Simulation summary

When a neutral Zn antisite on the Ga site in Sc₃Zn₂Ga [P-3m1] (36 atoms per supercell) is calculated with r²SCAN, the average outward displacement of the defect's nearest neighbors is -0.006 Å and the displacement d_max of the most displaced host atom is 0.029 Å.